Calculated properties

Electrons as charge carriers in F6H6O2Zr (C2/c, No. 15) was studied in HSE06 with spin–orbit coupling (remark: The electrons are so heavy that they may hop rather than move in bands, which the calculation assumes), where its Seebeck coefficient at 300 K (doping 1e+18 per cm³) equals -833 μV/K, its Seebeck coefficient at 300 K (doping 1e+19 per cm³) equals -635 μV/K, its Seebeck coefficient at 300 K (doping 1e+20 per cm³) equals -436 μV/K and its Seebeck coefficient at 300 K (doping 1e+21 per cm³) equals -231 μV/K. Within r²SCAN with spin–orbit coupling, free holes in Ba2GaPSn (P2_1/m, No. 11) (remark: The undoped crystal's own electrons and holes change the coefficient by 10 μV/K or more up to 10¹⁹ per cm³ at 300 K, up to 10²⁰ at 600 K and up to 10²⁰ at 900 K, and the second set's often at heavier doping and lower temperature too. Those values hang on the gap, and on giving electrons and holes the same relaxation time. r2SCAN usually makes a gap too narrow. HSE06 gives these bands a gap of 0.25 eV) is found to have a Seebeck coefficient at 300 K (doping 1e+18 per cm³) of 49 μV/K, a Seebeck coefficient at 300 K (doping 1e+19 per cm³) of 115 μV/K, a Seebeck coefficient at 300 K (doping 1e+20 per cm³) of 70 μV/K and a Seebeck coefficient at 300 K (doping 1e+21 per cm³) of 18 μV/K. Within HSE06 with spin–orbit coupling, electrons as charge carriers in As2Be (P2_1/c, No. 14) is found to have a Seebeck coefficient at 300 K (doping 1e+18 per cm³) of -553 μV/K, a Seebeck coefficient at 300 K (doping 1e+19 per cm³) of -356 μV/K, a Seebeck coefficient at 300 K (doping 1e+20 per cm³) of -173 μV/K and a Seebeck coefficient at 300 K (doping 1e+21 per cm³) of -28 μV/K. Holes in InS (Pnnm) was studied in r²SCAN with spin–orbit coupling, where its Seebeck coefficient at 300 K (doping 1e+18 per cm³) equals 497 μV/K, its Seebeck coefficient at 300 K (doping 1e+19 per cm³) equals 302 μV/K, its Seebeck coefficient at 300 K (doping 1e+20 per cm³) equals 128 μV/K and its Seebeck coefficient at 300 K (doping 1e+21 per cm³) equals 35 μV/K. Free holes in CdCu2GeSSe3 (Cm, No. 8) was studied in r²SCAN with spin–orbit coupling (remark: The undoped crystal's own electrons and holes change the coefficient by 10 μV/K or more up to 10¹⁹ per cm³ at 600 K and up to 10²⁰ at 900 K, and the second set's often at heavier doping and lower temperature too. Those values, of which some even have their sign reversed, hang on the gap, and on giving electrons and holes the same relaxation time. r2SCAN usually makes a gap too narrow. HSE06 gives these bands a gap of 0.97 eV), where its Seebeck coefficient at 300 K (doping 1e+18 per cm³) equals 524 μV/K, its Seebeck coefficient at 300 K (doping 1e+19 per cm³) equals 336 μV/K, its Seebeck coefficient at 300 K (doping 1e+20 per cm³) equals 178 μV/K and its Seebeck coefficient at 300 K (doping 1e+21 per cm³) equals 66 μV/K. Within HSE06 with spin–orbit coupling, electrons as charge carriers in AgCuGaInTe4 (I-4, No. 82) is found to have a Seebeck coefficient at 300 K (doping 1e+18 per cm³) of -192 μV/K, a Seebeck coefficient at 300 K (doping 1e+19 per cm³) of -64 μV/K and a Seebeck coefficient at 300 K (doping 1e+20 per cm³) of -50 μV/K. Within HSE06 with spin–orbit coupling, electrons as charge carriers in AgAsK2 (Cmcm, No. 63) is found to have a Seebeck coefficient at 300 K (doping 1e+18 per cm³) of -410 μV/K, a Seebeck coefficient at 300 K (doping 1e+19 per cm³) of -218 μV/K, a Seebeck coefficient at 300 K (doping 1e+20 per cm³) of -79 μV/K and a Seebeck coefficient at 300 K (doping 1e+21 per cm³) of -32 μV/K. Free holes in pyrite-type NiP2 was studied in HSE06 with spin–orbit coupling, where its Seebeck coefficient at 300 K (doping 1e+18 per cm³) equals 109 μV/K, its Seebeck coefficient at 300 K (doping 1e+19 per cm³) equals 117 μV/K, its Seebeck coefficient at 300 K (doping 1e+20 per cm³) equals 119 μV/K and its Seebeck coefficient at 300 K (doping 1e+21 per cm³) equals 50 μV/K. Electrons as charge carriers in B3H15NY (Cmc2_1, No. 36) was studied in r²SCAN with spin–orbit coupling, where its Seebeck coefficient at 300 K (doping 1e+18 per cm³) equals -565 μV/K, its Seebeck coefficient at 300 K (doping 1e+19 per cm³) equals -368 μV/K, its Seebeck coefficient at 300 K (doping 1e+20 per cm³) equals -179 μV/K and its Seebeck coefficient at 300 K (doping 1e+21 per cm³) equals -34 μV/K. Free holes in ilmenite-type O3SbTl was studied in HSE06 with spin–orbit coupling, where its Seebeck coefficient at 300 K (doping 1e+18 per cm³) equals 452 μV/K, its Seebeck coefficient at 300 K (doping 1e+19 per cm³) equals 259 μV/K, its Seebeck coefficient at 300 K (doping 1e+20 per cm³) equals 97 μV/K and its Seebeck coefficient at 300 K (doping 1e+21 per cm³) equals 38 μV/K. Within HSE06 with spin–orbit coupling, free holes in AsCa2I (R-3m, No. 166) is found to have a Seebeck coefficient at 300 K (doping 1e+18 per cm³) of 466 μV/K, a Seebeck coefficient at 300 K (doping 1e+19 per cm³) of 275 μV/K, a Seebeck coefficient at 300 K (doping 1e+20 per cm³) of 128 μV/K and a Seebeck coefficient at 300 K (doping 1e+21 per cm³) of 73 μV/K. Electrons in Li2TaNbO6 (R3) was studied in HSE06 with spin–orbit coupling, where its Seebeck coefficient at 300 K (doping 1e+18 per cm³) equals -709 μV/K, its Seebeck coefficient at 300 K (doping 1e+19 per cm³) equals -511 μV/K, its Seebeck coefficient at 300 K (doping 1e+20 per cm³) equals -317 μV/K and its Seebeck coefficient at 300 K (doping 1e+21 per cm³) equals -145 μV/K.